* Al₇Tl (R3̄m): PET-MAD-S 1.6 (machine-learned potential) volume 18 Å³ per atom
* SnSi11 (C222): GFN1-xTB (tight binding) volume 17 Å³ per atom